First-principles data

In₇PAs₄Sb₂ (R3m); r2SCAN meta-GGA; G_Hill: 26.15 GPa; E_Hill: 67.45 GPa; elastic stiffness constant C11: 92.63 GPa; elastic stiffness constant C12: 36.61 GPa; elastic stiffness constant C13: 30.16 GPa; elastic stiffness constant C33: 102.0 GPa
FrAgSnCl₂F₄ (C2), +1.6% equibiaxial strain in (001), other strain components zero; HSE06 hybrid DFT; calculated E_g (direct): 4.393 eV